First-principles data

- cubic spinel zinc germanate (No. 227), at 300 K: r2SCAN lattice thermal conductivity 11 W/(m K), isotopically pure lattice thermal conductivity 11 W/(m K), lattice thermal conductivity in 100 nm grains 6.1 W/(m K), lattice thermal diffusivity 3.5 mm²/s, isochoric heat capacity 3.10 MJ/(m³ K), heat capacity weighted anharmonic linewidth percent of frequency 2.5